DFT results

[r2SCAN] IrCs3O4 in I4/mmm, tetragonal, S_O center, 1 out of 16: substitution energy = 1.77 eV
[HSE06] RbKH2I4 in I422: density = 3.473 g/cm³, mean distance to the nearest neighbour = 2.380 Å, lattice constant a = 8.155 Å, lattice constant c = 9.120 Å, mean distance from K to its 8 nearest neighbours = 3.804 Å, mean distance from Rb to its 8 nearest neighbours = 3.804 Å